Compound; Space group; System; Functional; Result
layered LiNbO2; -; -; r²SCAN+rVV10; "shear modulus 116 GPa; Young's modulus 284 GPa"
AgSbSiO5; Pnna; gap: G0W0, wavelength: 589, thickness: 500; r2SCAN meta-GGA; calculated Kane energy of the transition across the least direct gap 0.00 eV
cubic antiperovskite Ca3PN; -; -; r²SCAN+rVV10; bulk modulus 70 GPa
SrRhAl4; Pmma; -; r²SCAN+rVV10; "width of the hyperbolic range of photon energy 0.00 eV; chroma C* 2; lightness L* 79; redness a* 1; yellowness b* -1; least plasma energy over polarisations 3.26 eV"